Computed values

| formula | system | method | remark | result |
|---|---|---|---|---|
| surface reaction CH4(a) → CH3(a) + H(a) on Rh(211) at a pre-existing CH3 coverage of 7.5 nm⁻² | slab cell with a surface area of 1.07 nm² | harmonic transition-state theory on optB88-vdW//rev-vdW-DF2 | the same calculation in rev-vdW-DF2 missed its lab check on clean surfaces' barriers | log10 of the forward rate constant in s⁻¹ (200 °C) -4.1; log10 of the forward rate constant in s⁻¹ (300 °C) -1.8; log10 of the forward rate constant in s⁻¹ (400 °C) -0.1; log10 of the backward rate constant in s⁻¹ (300 °C, per site at unit coverages) 10.3; log10 of the reaction probability per collision from the gas (300 °C, if the layer doesn't block it) -12.9 |
| the reaction HCOOH* → CHOH* + O* on Ir(111) precovered with 2.9 PF3 per nm² | 1.03 nm² cell | harmonic transition-state theory on r²SCAN+rVV10//rev-vdW-DF2 | the same calculation in rev-vdW-DF2 missed its lab check on clean surfaces' barriers | log10 of the forward rate constant in s⁻¹ (200 °C) 1.7; log10 of the forward rate constant in s⁻¹ (300 °C) 3.5; log10 of the forward rate constant in s⁻¹ (400 °C) 4.8; log10 of the backward rate constant in s⁻¹ (300 °C, per site at unit coverages) 5.3 |
| splitting of adsorbed HfI4 into adsorbed HfI3 and one iodine adatom on the silicon-terminated (210) face of HfSi (axis lengths b < c < a) | - | harmonic transition-state theory on r²SCAN+rVV10//rev-vdW-DF2 | the same calculation in rev-vdW-DF2 missed its lab check on barriers | log10 of the forward rate constant in s⁻¹ (200 °C) 10.3; log10 of the forward rate constant in s⁻¹ (300 °C) 10.7; log10 of the forward rate constant in s⁻¹ (400 °C) 10.9; log10 of the backward rate constant in s⁻¹ (300 °C, per site at unit coverages) 10.8; log10 of the reaction probability per collision from the gas (300 °C) 0.0 |
| H-transfer step from adsorbed CH3CHI to the Pt(111) surface, CH3CHI* → CH2CHI* + H* | - | harmonic transition-state theory on rev-vdW-DF2 | this method missed its lab check on barriers | log10 of the forward rate constant in s⁻¹ (200 °C) 3.8; log10 of the forward rate constant in s⁻¹ (300 °C) 5.3; log10 of the forward rate constant in s⁻¹ (400 °C) 6.4; log10 of the backward rate constant in s⁻¹ (300 °C, per site at unit coverages) 4.5 |
| dissociation of adsorbed HCHO into adsorbed CH2 and O on Ru(0001) at an EtCp precoverage of 1.9 nm⁻² | slab cell with a surface area of 1.59 nm² | harmonic transition-state theory on optB88-vdW//rev-vdW-DF2 | the same calculation in rev-vdW-DF2 missed its lab check on clean surfaces' barriers | log10 of the forward rate constant in s⁻¹ (200 °C) 3.6; log10 of the forward rate constant in s⁻¹ (300 °C) 5.4 |
| the reaction AlH(CH3)* → AlH* + CH3* on Al-terminated NiAl(100) | - | harmonic transition-state theory on r²SCAN+rVV10//rev-vdW-DF2 | the same calculation in rev-vdW-DF2 missed its lab check on barriers | log10 of the forward rate constant in s⁻¹ (200 °C) 3.7; log10 of the forward rate constant in s⁻¹ (300 °C) 5.2; log10 of the forward rate constant in s⁻¹ (400 °C) 6.2; log10 of the backward rate constant in s⁻¹ (300 °C, per site at unit coverages) 3.7 |
| MoF6* + B* → MoF5* + BF* on Mo(321) (16.2 B/nm² precoverage) | slab cell with a surface area of 1.11 nm² | harmonic transition-state theory on rev-vdW-DF2 | this method missed its lab check on clean surfaces' barriers; the search may have missed a lower arrangement of the layer; may be too fast, as any rise to the separated fragments isn't counted | log10 of the forward rate constant in s⁻¹ (200 °C, per site at unit coverages) 1.1; log10 of the forward rate constant in s⁻¹ (300 °C, per site at unit coverages) 3.3; log10 of the forward rate constant in s⁻¹ (400 °C, per site at unit coverages) 4.8 |
| decomposition of Si3H8* into SiH3SiHSiH3* and H* over the Mo/Si-terminated (110) facet of MoSi2 in its tetragonal phase | - | harmonic transition-state theory on r²SCAN+rVV10//rev-vdW-DF2 | the same calculation in rev-vdW-DF2 missed its lab check on barriers; an adsorbate has partly split; it probably has a faster way to split | log10 of the forward rate constant in s⁻¹ (200 °C) 10.7; log10 of the forward rate constant in s⁻¹ (300 °C) 11.1; log10 of the forward rate constant in s⁻¹ (400 °C) 11.3; log10 of the backward rate constant in s⁻¹ (300 °C, per site at unit coverages) 9.3 |
| reaction HfCp2(NH)* → HfCp(NH)* + (Cp)* on Hf/N-terminated HfN(100) | - | harmonic transition-state theory on RPBE//rev-vdW-DF2 | an adsorbate's ring lies on the surface, and has nearly left its metal | log10 of the forward rate constant in s⁻¹ (200 °C) 13.0; log10 of the forward rate constant in s⁻¹ (300 °C) 13.1; log10 of the forward rate constant in s⁻¹ (400 °C) 13.1 |
| reaction Co(iPr-dad)2* → Co(CH3CH(CH3)NCHCNCH(CH3)CH3)(iPr-dad)* + H* on Si-terminated CoSi2(111) precovered with 0.7 iPr-dad per nm² | 1.49 nm² cell, iPr-dad: 1,4-diisopropyl-1,4-diazabutadiene | harmonic transition-state theory on r²SCAN+rVV10//rev-vdW-DF2 | the same calculation in rev-vdW-DF2 missed its lab check on clean surfaces' barriers; may be too fast, as any rise to the separated fragments isn't counted | log10 of the forward rate constant in s⁻¹ (200 °C) -1.1; log10 of the forward rate constant in s⁻¹ (300 °C) 1.0; log10 of the forward rate constant in s⁻¹ (400 °C) 2.5 |
| Al(N(CH3)2)3 + RuCl4 → Al(N(CH3)2)3Cl + RuCl3 (all species adsorbed, RuAl(110), Al/Ru termination) | - | harmonic transition-state theory on rev-vdW-DF2 | this method missed its lab check on barriers; further bonds break past the saddle | log10 of the forward rate constant in s⁻¹ (200 °C, per site at unit coverages) 2.1; log10 of the forward rate constant in s⁻¹ (300 °C, per site at unit coverages) 4.2; log10 of the forward rate constant in s⁻¹ (400 °C, per site at unit coverages) 5.6; log10 of the backward rate constant in s⁻¹ (300 °C, per site at unit coverages) 9.7 |
| reaction Cu(hfac)* → Cu* + hfac* on Al/Cu-terminated θ-CuAl2(101) | hfac: hexafluoroacetylacetonate | harmonic transition-state theory on rev-vdW-DF2 | this method missed its lab check on barriers; the saddle has no imaginary mode on a rigid slab; the surface itself rearranges; the barrier may be far too high, as the path may not begin at the reactant's lowest pose | log10 of the forward rate constant in s⁻¹ (200 °C) 7.6; log10 of the forward rate constant in s⁻¹ (300 °C) 8.6; log10 of the forward rate constant in s⁻¹ (400 °C) 9.3 |
| N,N'-dimethylacetamidinate detachment from adsorbed Al(Me-amd)(CH3)2 on aluminum-terminated Ni2Al3(10-11), leaving Al(CH3)2* and Me-amd* | Me-amd: N,N'-dimethylacetamidinate | harmonic transition-state theory on r²SCAN+rVV10//rev-vdW-DF2 | the same calculation in rev-vdW-DF2 missed its lab check on barriers | log10 of the forward rate constant in s⁻¹ (200 °C) 7.2; log10 of the forward rate constant in s⁻¹ (300 °C) 8.4; log10 of the forward rate constant in s⁻¹ (400 °C) 9.2; log10 of the backward rate constant in s⁻¹ (300 °C, per site at unit coverages) 5.5; log10 of the reaction probability per collision from the gas (300 °C) 0.0 |
| dissociation of adsorbed CHC into adsorbed CH and C on Si/Ti-terminated C54 TiSi2(131) (a < b < c setting) | - | harmonic transition-state theory on r²SCAN+rVV10//rev-vdW-DF2 | the same calculation in rev-vdW-DF2 missed its lab check on barriers | log10 of the forward rate constant in s⁻¹ (200 °C) -1.7; log10 of the forward rate constant in s⁻¹ (300 °C) 0.9; log10 of the forward rate constant in s⁻¹ (400 °C) 2.7 |
| CH2OH(ads) → HCHO(ads) + H(ads) on clean Si-terminated ZrSi2(021), axes c < a < b | - | harmonic transition-state theory on rev-vdW-DF2 | this method missed its lab check on barriers | log10 of the forward rate constant in s⁻¹ (200 °C) 6.9; log10 of the forward rate constant in s⁻¹ (300 °C) 7.9; log10 of the forward rate constant in s⁻¹ (400 °C) 8.7; log10 of the backward rate constant in s⁻¹ (300 °C, per site at unit coverages) 3.4 |
| the reaction CH3Br* → CH3* + Br* on Si-terminated Mo5Si3(110) | - | harmonic transition-state theory on r²SCAN+rVV10//rev-vdW-DF2 | the same calculation in rev-vdW-DF2 missed its lab check on barriers | log10 of the forward rate constant in s⁻¹ (200 °C) 11.8; log10 of the forward rate constant in s⁻¹ (300 °C) 12.2; log10 of the forward rate constant in s⁻¹ (400 °C) 12.5; log10 of the backward rate constant in s⁻¹ (300 °C, per site at unit coverages) -4.1; log10 of the reaction probability per collision from the gas (300 °C) 0.0 |